When dissolved hydrogen in copper containing 100 parts per million titanium at 290 °C is calculated with PBE with harmonic solubility and trapping, the log10 of the apparent Sieverts constant in mol m⁻³ Pa^(−1/2) is -4.55.
We ran PBE with harmonic solubility and trapping on dissolved hydrogen in molybdenum containing 220 parts per million rhodium at 100 °C and found that its log10 of the apparent Sieverts constant in mol m⁻³ Pa^(−1/2) is -7.89.
We ran PBE with harmonic solubility and trapping on H in Rh with 2000 ppm Ir at 150 °C and −1.5 GPa (remark: positive pressure is hydrostatic tension) and found that its log10 of the apparent Sieverts constant in mol m⁻³ Pa^(−1/2) is -3.26.
When H in W with 8 ppm vacancies at 500 °C is calculated with PBE with harmonic solubility and trapping, the log10 of the apparent Sieverts constant in mol m⁻³ Pa^(−1/2) is -3.02.